Computed values

Sc4CN3 (space group #123), partner: GaN(10-10) by r2SCAN → Wad on GaN(10−10) (r2SCAN) 2.70 J/m2, r2SCAN wetting ratio Wa/Wc on GaN(10−10) substrates 1.05
RbHoSe2(10-14)/Si2N2O(100) stack by r2SCAN+rVV10 with HSE06 band edges (remark: 4f levels left out) → hole barrier from the film into the substrate 2.61 eV, electron barrier from the substrate into the film -1.47 eV
YNbO4(010) with an Ag(110) overlayer by r2SCAN+rVV10 → closest atomic contact across the interface 2.35 Å, potential step due to the interface dipole 0.320 eV
PtCoO2(01-12) on a BAs(110) substrate by r2SCAN+rVV10 with HSE06 band edges (remark: this method failed a lab check: a barrier's change between two metals on one substrate) → n-type barrier height 1.25 eV, p-type barrier height 0.506 eV
PbTiO3/NaSbO3 on NaSbO3(001) by a dielectric-dependent hybrid with spin–orbit coupling → hole barrier from the first layer into the second layer 2.34 eV, calculated Eg(first layer) 2.22 eV, calculated Eg(second layer) 3.82 eV
NiCuAl3 (space group #156) by PBEsol → calculated energy band gap 0.00 eV
orthorhombic perovskite BaTiO3(100) with a Pb2ZrTiO6(110) [perovskite (100)] overlayer by r2SCAN+rVV10 → work of separation 2.50 J/m2, closest atomic contact across the interface 2.02 Å, potential step due to the interface dipole 2.54 eV
SrHfO3(010)/RuS2(100) stack by r2SCAN+rVV10 with HSE06 band edges → hole barrier from the film into the substrate -1.23 eV, electron barrier from the substrate into the film 2.76 eV
Au/Mo interface by r2SCAN → interfacial energy 0.828 J/m2, work of separation W_sep 3.09 J/m2
orthorhombic CsPbBr3(010) with an AlAs(110) overlayer by r2SCAN+rVV10 → work of separation 0.622 J/m2, closest atomic contact across the interface 2.46 Å, potential step due to the interface dipole 0.281 eV
SiC(110) (F-43m) with an InAs(110) overlayer by r2SCAN+rVV10 → work of separation 1.59 J/m2, closest atomic contact across the interface 2.26 Å, potential step due to the interface dipole -0.465 eV
A-type Y2O3 (space group #164) by r2SCAN → enthalpy of formation -3.82 eV/atom; vs measured: Y2O3 (Ia-3): formation enthalpy -1905.3 kJ/mol (298 K)
VW4B3 (space group #127) by r2SCAN → magnetic moment per atom 0.00 Bohr magnetons per atom
MgO2H2(0001)/B6O(0001) stack by r2SCAN+rVV10 with HSE06 band edges → hole barrier from the film into the substrate 1.17 eV, electron barrier from the substrate into the film 4.91 eV
ZrNi3(0001) with an IrO2(101) overlayer, fit 2 by r2SCAN+rVV10 → work of separation 3.81 J/m2, closest atomic contact across the interface 1.91 Å, ΔΦ (film relative to the substrate) 0.659 eV
Pnma SrGd2O4(001) on Pm-3m SrTiO3(110) by r2SCAN+rVV10 → work of separation 1.55 J/m2, closest atomic contact across the interface 1.94 Å, potential step due to the interface dipole -0.393 eV
Fm-3m Pt(110) on F-43m InSb(110) by r2SCAN+rVV10 → closest atomic contact across the interface 2.53 Å, potential step due to the interface dipole 1.07 eV
MgO(100) with a HoHg(110) overlayer, fit 2 by r2SCAN+rVV10 (remark: this method failed a lab check: work of separation) → work of separation 0.904 J/m2
Ni3Se2(10-11) on a BaSnO3(100) substrate, fit 3 by r2SCAN+rVV10 with HSE06 band edges (remark: this method failed a lab check: a barrier's change between two metals on one substrate) → n-type barrier height 0.287 eV, p-type barrier height 2.30 eV
LuB3 (space group #51) by r2SCAN (remark: the crystal is unstable) → energy released on reaction with solid magnesium 0.08 eV per Mg atom
BiMgZnInO6 (space group #146) by r2SCAN → ρ 7.12 g/cm3, energy above the lowest-energy combination of other phases 34 meV per atom, cohesive energy 4.18 eV/atom
NaScO2(10-14) with a LiF(100) overlayer by r2SCAN+rVV10 → work of separation 0.439 J/m2, closest atomic contact across the interface 2.03 Å, potential step due to the interface dipole -0.232 eV
Cmce Ga(111) on F-43m BeSe(110) by r2SCAN+rVV10 with HSE06 band edges (remark: this method failed a lab check: a barrier's change between two metals on one substrate) → n-type barrier height 1.41 eV, p-type barrier height 1.92 eV
Ta6Pt8Be15 (space group #225), partner: Cu(111) by r2SCAN+rVV10 → work of adhesion to Cu(111) (r2SCAN+rVV10) 3.68 J/m2
F-43m InSb(110) on R-3c InF3(01-12) by r2SCAN+rVV10 with HSE06 band edges → hole barrier from the film into the substrate 5.52 eV
junction between GaN and In0.0625Al0.8125Ga0.125N on a (0001) GaN substrate by HSE06 with spin–orbit coupling (remark: this method failed a lab check: barrier for holes) → hole barrier from the first layer into the second layer 0.462 eV
Fm-3m VN(100) on F-43m ZnSe(110), fit 2 by r2SCAN+rVV10 with HSE06 band edges (remark: this method failed a lab check: a barrier's change between two metals on one substrate) → n-type barrier height 0.761 eV, p-type barrier height 1.58 eV
Cu(111)/monolayer MoS2 by r2SCAN+rVV10 with HSE06 band edges (remark: this method failed a lab check: a barrier's change between two contacts, against spectra) → n-type barrier height 0.493 eV, p-type barrier height 1.58 eV
Sr2BeSi2O7 (space group #113), against: Si by DD-RSH-CAM → bandgap calculated with the DD-RSH-CAM functional 9.10 eV
BiOBr/HfSeS vdW heterojunction by HSE06 with r2SCAN's spin-orbit shift → calculated Eg(bottom layer) 1.41 eV, calculated Eg(top layer) 3.08 eV
I41/amd TiO2(112) on I4/mmm K2HgO2(001), fit 2 by r2SCAN+rVV10 with HSE06 band edges → hole barrier from the film into the substrate -2.71 eV, electron barrier from the substrate into the film -2.41 eV
TaGe2/Si(111) stack by r2SCAN with HSE06 band edges → n-type barrier height 0.537 eV, p-type barrier height 0.582 eV